Simulation summary

r2SCAN+rVV10 predicts that an unsupported 8-cation-layer Hf₀.₅Zr₀.₅O₂ (001) slab cleaved from the tetragonal P42/nmc phase (indexed on a 3.6 × 3.6 × 5.2 Å cell, Hf and Zr in alternate planes, in-plane lattice relaxed, with areas as cut, bare) (remark: not checked against measurements; the film left that phase as it relaxed, and what it became depends on the search) has a lower principal in-plane strain from the bulk's lattice (positive if tensile) of -5.76 %, a higher principal in-plane strain from the bulk's lattice (positive if tensile) of 7.03 % and an energy gained by relaxing the in-plane lattice of 95.2 meV per cation.

r2SCAN+rVV10 gives an unsupported 8-cation-layer ZrO₂ (1̄01) slab cleaved from the monoclinic P21/c phase (lattice relaxed parallel to the surface, original as-cut areas, both faces bare) (remark: not checked against measurements) a lower principal in-plane strain from the bulk's lattice (positive if tensile) of -1.32 %, a higher principal in-plane strain from the bulk's lattice (positive if tensile) of 1.86 % and an energy gained by relaxing the in-plane lattice of 12.1 meV per cation.

r2SCAN+rVV10 predicts that an antipolar Pbca HfO₂ (010) slab in vacuum (6 cation layers) (10.0 × 5.2 × 5.0 Å cell setting, bare surfaces, lateral lattice parameters relaxed, areas from the unrelaxed slab) (remark: not checked against measurements) has a lower principal in-plane strain from the bulk's lattice (positive if tensile) of 0.39 %, a higher principal in-plane strain from the bulk's lattice (positive if tensile) of 1.49 % and an energy gained by relaxing the in-plane lattice of 10.1 meV per cation.